Si at the coincidence interface of Ru(0001) with two sheets of graphene, area per solute 0.82 nm², commensurate at 13:16 surface cells, twist angle of 13.9°, in-plane strains of -1% and -1% in the graphene by RPBE+D4 (remark: the same calculation in r2SCAN missed its lab check; an idealized interface, with no sites tried inside the graphene; its dispersion energy is unsure; its electronic state is unsure) → strengthening/embrittling energy per solute atom in the Rice-Wang model (solute on the cleaved graphene face, embrittling when negative) 5.89 eV
copper substituted on an Si site at the coincidence interface of tetragonal WSi2(110) with Si-terminated 3C-polytype SiC(111), 1 solute per 0.71 nm², 4:9 surface unit cell match, twist angle 0.2°, SiC strain -1.7% and -2.5% by RPBE (remark: the same calculation in r2SCAN missed its lab check; an idealized interface, with no sites tried inside the SiC; includes a transfer of charge that parted faces wouldn't have) → Rice-Wang embrittlement energy per solute atom, signed negative for embrittlers and positive for cohesion enhancers, solute ending up on the SiC fracture surface -0.01 eV
Ga at the coincidence interface of Mo(110) with bcc Ta(110), one solute atom per 0.63 nm², matched at 9:8 surface cells, rotated by 19.5°, Ta strained by 1.1% and 1.1% by RPBE (remark: the same calculation in r2SCAN missed its lab check; an idealized interface, with no sites tried inside the Ta; an atom of the conductor has entered the other material) → Rice-Wang change in cleavage work per impurity atom (negative when embrittling), impurity left on the Mo side of the cleaved interface -1.30 eV
Nb at the Σ5 (310)[001] symmetric tilt grain boundary in fcc Cu, one solute atom per 0.81 nm² by r2SCAN (remark: only its sign was checked against measurements) → Rice-Wang change in work of separation per solute atom, solute left in its as-cleaved position (negative if embrittling) 1.59 eV, solute-induced change in work of separation, without solute migration to a more stable surface site 0.32 J m⁻²
Cr segregant at the Ti-terminated Mo(110)/TiN(111) coincidence interface, 1 solute per 0.98 nm², 14:13 surface unit cell match, twist angle 0.8°, TiN strain 0.2% and -2.7% by r2SCAN (remark: this method missed its lab check; an idealized interface, with no sites tried inside the TiN) → Rice-Wang change in cleavage work per impurity atom (negative when embrittling), impurity left on the Mo side of the cleaved interface -0.32 eV, solute-induced change in work of separation, with the solute on the Mo side after fracture -0.05 J m⁻²
Ag substituting for Al at the (211) twin boundary in θ-CuAl2, one solute atom per 0.74 nm² by r2SCAN (remark: not checked against measurements) → ΔW_sep per solute atom (Rice-Wang), solute at the most stable site of either fracture surface, negative for embrittlement -0.27 eV, solute-induced change in work of separation, with the solute at its most stable site on either fracture surface -0.06 J m⁻², surface binding energy of the solute with respect to a substitutional site in bulk CuAl2, most stable site on either fracture surface, negative for binding -0.65 eV
interstitial F at the Σ5 symmetric tilt grain boundary (310)[001] in Al3Sc with the L12 (Cu3Au) structure, areal solute density 1/1.06 nm⁻² by RPBE (remark: not checked against measurements; on the faces it's nearly two separate defects) → ΔW_sep per solute atom (Rice-Wang), solute at the most stable site of either fracture surface, negative for embrittlement -1.95 eV
Sn at the Σ5 symmetric tilt grain boundary with [001] tilt axis and (210) GB plane in bcc W, areal solute density 1/0.90 nm⁻² by PBEsol (remark: only its sign in r2SCAN was checked against measurements) → Rice-Wang change in work of separation per solute atom, solute left in its as-cleaved position (negative if embrittling) -1.71 eV